At the r²SCAN level, an In atom (with a share of the trapped electrons; neighbours O at 2.16, 2.18, 2.18 and 2.21 Å; nearest metal In at 2.83 Å; 2.98 Å from the defect) at interstitial H (charge -1; as a hydroxyl; nearest metals In at 2.8 Å, In at 2.9 Å, Ga at 2.9 Å, In at 3.0 Å and In at 3.1 Å) in amorphous indium-gallium oxide (2:1 In:Ga) (remark: not checked against measurements; a learned potential made the glass; metals trap two of the electrons, and in HSE06 such forms are almost never as stable as charge +1; includes a lasting rearrangement of the glass; without the cell's charged background, about 0.2 eV higher per unit of positive charge; with the core hole its sign may differ) shows an In 1s XPS binding energy shift (initial-state approximation) referenced to the mean of all In sites in the defect-free film of 0.39 eV and an In 1s binding energy shift in the initial-state approximation, relative to the same atom without the defect of 0.35 eV.

At the r²SCAN level, an In atom (bonded to 4 O and 1 H; to 5 O without the defect; 1.99 Å from the defect) at an O vacancy with one H 2.6 Å away (charge -1; as H on metal; the missing O was bonded to 3 In; the metals nearest to the vacant site are In at 1.9 Å, In at 2.2 Å, In at 2.3 Å, In at 2.9 Å and Zn at 3.2 Å) in amorphous In-Ga-Zn oxide (In:Ga:Zn = 10:1:1) (remark: not checked against measurements; a learned potential made the glass; it may ionize in a larger cell; metals trap two of the electrons, and in HSE06 such forms are almost never as stable as charge +1; without the cell's charged background, about 0.2 eV higher per unit of positive charge; with the core hole its sign may differ) shows an In 1s XPS binding energy shift (initial-state approximation) referenced to the mean of all In sites in the defect-free film of 0.40 eV and an In 1s binding energy shift in the initial-state approximation, relative to the same atom without the defect of 0.26 eV.

According to r²SCAN, an In atom (bonded to 4 O; to 5 O without the defect; 2.71 Å from the defect) at an O vacancy (charge +2; the missing O was bonded to 3 In and 1 Zn; nearest metals In at 2.3 Å, In at 2.4 Å, In at 2.7 Å, Zn at 2.8 Å and Zn at 3.2 Å) in amorphous indium-zinc oxide (1:5 In:Zn) (remark: not checked against measurements; a learned potential made the glass; without the cell's charged background, about 0.2 eV higher per unit of positive charge; with the core hole its sign may differ) has an In 1s XPS binding energy shift (initial-state approximation) referenced to the mean of all In sites in the defect-free film of 0.56 eV and an In 1s binding energy shift in the initial-state approximation, relative to the same atom without the defect of 0.36 eV.

According to r²SCAN, an In atom (bonded to 4 O; 2.94 Å from the defect) at interstitial H (charge +1; as a hydroxyl; nearest metals In at 2.4 Å, In at 2.7 Å, In at 2.8 Å, In at 2.9 Å and In at 3.7 Å) in non-crystalline In$_2$O$_3$ (remark: not checked against measurements; a learned potential made the glass; without the cell's charged background, about 0.2 eV higher per unit of positive charge; with the core hole its sign may differ) has an In 1s XPS binding energy shift (initial-state approximation) referenced to the mean of all In sites in the defect-free film of 0.49 eV and an In 1s binding energy shift in the initial-state approximation, relative to the same atom without the defect of 0.15 eV.

At the r²SCAN level, an In atom (bonded to 6 O; 2.81 Å from the defect) at interstitial H (charge -1; as a hydroxyl; nearest metals Ga at 2.3 Å, Zn at 2.5 Å, In at 2.6 Å, In at 2.8 Å and Zn at 2.8 Å) in amorphous In-Ga-Zn-O (In:Ga:Zn = 3:1:2) (remark: not checked against measurements; a learned potential made the glass; it may ionize in a larger cell; metals trap two of the electrons, and in HSE06 such forms are almost never as stable as charge +1; without the cell's charged background, about 0.2 eV higher per unit of positive charge; with the core hole its sign may differ) shows an In 1s XPS binding energy shift (initial-state approximation) referenced to the mean of all In sites in the defect-free film of 0.08 eV and an In 1s binding energy shift in the initial-state approximation, relative to the same atom without the defect of 0.14 eV.

According to r²SCAN, an In atom (bonded to 4 O and 1 H; to 5 O without the defect; 1.84 Å from the defect) at an O vacancy holding two H (charge 0; as two H on metals; the missing O was bonded to 2 In and 1 Zn; nearest metals Zn at 1.8 Å, In at 1.9 Å, In at 2.4 Å, In at 3.1 Å and Zn at 3.6 Å) in amorphous indium-zinc oxide (1:2 In:Zn) (remark: not checked against measurements; a learned potential made the glass; with the core hole its sign may differ) has an In 1s XPS binding energy shift (initial-state approximation) referenced to the mean of all In sites in the defect-free film of 0.13 eV and an In 1s binding energy shift in the initial-state approximation, relative to the same atom without the defect of 0.12 eV.

At the r²SCAN level, an In atom (bonded to 5 O and 1 H; to 5 O without the defect; 2.02 Å from the defect) at an O vacancy holding one H (charge -1; as H on metal; the missing O was bonded to 3 In; nearest metals In at 1.7 Å, In at 2.0 Å, In at 2.3 Å, In at 2.9 Å and Zn at 3.4 Å) in amorphous indium-zinc oxide (5:1 In:Zn) (remark: not checked against measurements; a learned potential made the glass; the structure isn't a minimum in HSE06; it may ionize in a larger cell; metals trap two of the electrons, and in HSE06 such forms are almost never as stable as charge +1; without the cell's charged background, about 0.2 eV higher per unit of positive charge; with the core hole its sign may differ) shows an In 1s XPS binding energy shift (initial-state approximation) referenced to the mean of all In sites in the defect-free film of 0.49 eV and an In 1s binding energy shift in the initial-state approximation, relative to the same atom without the defect of 0.11 eV.

According to r²SCAN, an In atom (bonded to 6 O; 2.24 Å from the defect) at an O vacancy (charge +2; the missing O was bonded to 4 In; nearest metals In at 2.1 Å, In at 2.2 Å, In at 2.2 Å, In at 2.2 Å and Ga at 3.4 Å) in amorphous indium-gallium oxide (1:1 In:Ga) (remark: not checked against measurements; a learned potential made the glass; without the cell's charged background, about 0.2 eV higher per unit of positive charge; with the core hole its sign may differ) has an In 1s XPS binding energy shift (initial-state approximation) referenced to the mean of all In sites in the defect-free film of -0.23 eV and an In 1s binding energy shift in the initial-state approximation, relative to the same atom without the defect of -0.18 eV.

According to r²SCAN, an In atom (bonded to 5 O; 3.93 Å from the defect) at interstitial H (charge -1; as a hydroxyl; nearest metals In at 2.4 Å, In at 2.6 Å, Zn at 2.7 Å, Zn at 2.7 Å and In at 2.8 Å) in amorphous In-Zn oxide (In:Zn = 2:1) (remark: not checked against measurements; a learned potential made the glass; it may ionize in a larger cell; metals trap two of the electrons, and in HSE06 such forms are almost never as stable as charge +1; without the cell's charged background, about 0.2 eV higher per unit of positive charge; with the core hole its sign may differ) has an In 1s XPS binding energy shift (initial-state approximation) referenced to the mean of all In sites in the defect-free film of 0.06 eV and an In 1s binding energy shift in the initial-state approximation, relative to the same atom without the defect of -0.15 eV.

According to r²SCAN, an In atom (bonded to 6 O; 3.37 Å from the defect) at an O vacancy with one H 2.0 Å away (charge -1; as H on metal; the missing O was bonded to 3 In and 1 Ga; the metals nearest to the vacant site are Ga at 1.8 Å, In at 1.8 Å, In at 2.2 Å, In at 2.4 Å and Ga at 3.8 Å) in amorphous In-Ga-Zn-O (In:Ga:Zn = 3:2:1) (remark: not checked against measurements; a learned potential made the glass; it may ionize in a larger cell; metals trap two of the electrons, and in HSE06 such forms are almost never as stable as charge +1; without the cell's charged background, about 0.2 eV higher per unit of positive charge; with the core hole its sign may differ) has an In 1s XPS binding energy shift (initial-state approximation) referenced to the mean of all In sites in the defect-free film of 0.23 eV and an In 1s binding energy shift in the initial-state approximation, relative to the same atom without the defect of -0.15 eV.

According to r²SCAN, an In atom (bonded to 5 O; 2.62 Å from the defect) at interstitial H (charge -1; as a hydroxyl; nearest metals In at 2.6 Å, Ga at 2.8 Å, In at 2.9 Å, Ga at 3.0 Å and In at 3.1 Å) in amorphous In-Ga-Zn-O (In:Ga:Zn = 2:3:1) (remark: not checked against measurements; a learned potential made the glass; metals trap two of the electrons, and in HSE06 such forms are almost never as stable as charge +1; includes a lasting rearrangement of the glass; without the cell's charged background, about 0.2 eV higher per unit of positive charge; with the core hole its sign may differ) has an In 1s XPS binding energy shift (initial-state approximation) referenced to the mean of all In sites in the defect-free film of 0.47 eV and an In 1s binding energy shift in the initial-state approximation, relative to the same atom without the defect of 0.24 eV.

According to r²SCAN, an In atom (with a share of the trapped electrons; neighbours O at 2.23, 2.23 and 2.33 Å; nearest metal Zn at 2.84 Å; 2.91 Å from the defect) at interstitial H (charge -1; as a hydroxyl; nearest metals Ga at 2.3 Å, Ga at 2.4 Å, In at 2.8 Å, In at 2.8 Å and Zn at 2.9 Å) in amorphous In-Ga-Zn oxide (In:Ga:Zn = 1:1:2) (remark: not checked against measurements; a learned potential made the glass; it may ionize in a larger cell; metals trap two of the electrons, and in HSE06 such forms are almost never as stable as charge +1; includes a lasting rearrangement of the glass; without the cell's charged background, about 0.2 eV higher per unit of positive charge; with the core hole its sign may differ) has an In 1s XPS binding energy shift (initial-state approximation) referenced to the mean of all In sites in the defect-free film of 0.45 eV and an In 1s binding energy shift in the initial-state approximation, relative to the same atom without the defect of 0.15 eV.

At the r²SCAN level, an In atom (bonded to 5 O; 3.81 Å from the defect) at interstitial H (charge -1; as a hydroxyl; nearest metals Ga at 2.4 Å, Ga at 2.5 Å, In at 2.5 Å, Ga at 3.3 Å and Ga at 3.5 Å) in amorphous In-Ga-Zn-O (In:Ga:Zn = 1:4:1) (remark: not checked against measurements; a learned potential made the glass; the structure isn't a minimum in HSE06; metals trap two of the electrons, and in HSE06 such forms are almost never as stable as charge +1; includes a lasting rearrangement of the glass; without the cell's charged background, about 0.2 eV higher per unit of positive charge; with the core hole its sign may differ) shows an In 1s XPS binding energy shift (initial-state approximation) referenced to the mean of all In sites in the defect-free film of 0.30 eV and an In 1s binding energy shift in the initial-state approximation, relative to the same atom without the defect of 0.10 eV.

At the r²SCAN level, an In atom (bonded to 5 O; to 6 O without the defect; 2.46 Å from the defect) at an O vacancy (charge +2; the missing O was bonded to 2 In and 2 Zn; nearest metals In at 2.3 Å, In at 2.5 Å, Zn at 2.5 Å, Zn at 2.7 Å and Zn at 2.8 Å) in amorphous In-Ga-Zn oxide (In:Ga:Zn = 5:1:3) (remark: not checked against measurements; a learned potential made the glass; includes a lasting rearrangement of the glass; without the cell's charged background, about 0.2 eV higher per unit of positive charge; with the core hole its sign may differ) shows an In 1s XPS binding energy shift (initial-state approximation) referenced to the mean of all In sites in the defect-free film of 0.17 eV and an In 1s binding energy shift in the initial-state approximation, relative to the same atom without the defect of 0.49 eV.

At the r²SCAN level, an In atom (bonded to 5 O; 2.65 Å from the defect) at an O vacancy holding one H (charge -1; as H on metal; the missing O was bonded to 3 In and 1 Zn; nearest metals Zn at 1.7 Å, In at 1.9 Å, In at 2.7 Å, Zn at 3.1 Å and In at 3.2 Å) in amorphous In-Ga-Zn-O (In:Ga:Zn = 5:1:6) (remark: not checked against measurements; a learned potential made the glass; metals trap two of the electrons, and in HSE06 such forms are almost never as stable as charge +1; without the cell's charged background, about 0.2 eV higher per unit of positive charge; with the core hole its sign may differ) shows an In 1s XPS binding energy shift (initial-state approximation) referenced to the mean of all In sites in the defect-free film of 0.19 eV and an In 1s binding energy shift in the initial-state approximation, relative to the same atom without the defect of -0.23 eV.

At the r²SCAN level, an In atom (bonded to 6 O; to 5 O without the defect; 3.23 Å from the defect) at an O vacancy (charge +2; the missing O was bonded to 3 Ga; nearest metals Ga at 2.0 Å, Ga at 2.1 Å, Ga at 2.2 Å, In at 3.2 Å and Ga at 3.7 Å) in amorphous indium-gallium oxide (1:2 In:Ga) (remark: not checked against measurements; a learned potential made the glass; includes a lasting rearrangement of the glass; without the cell's charged background, about 0.2 eV higher per unit of positive charge; with the core hole its sign may differ) shows an In 1s XPS binding energy shift (initial-state approximation) referenced to the mean of all In sites in the defect-free film of 0.23 eV and an In 1s binding energy shift in the initial-state approximation, relative to the same atom without the defect of -0.02 eV.